* orthorhombic InAlO₃ in Pnma: HISS band gap calculated with HISS 5.36 eV, calculated excess of the smallest direct bandgap over the fundamental bandgap at the HISS level 0.00 eV
* hexagonal LuCuO₂ in P6₃/mmc, (112̄0) slab: r2SCAN γ_surf 1.19 J m-2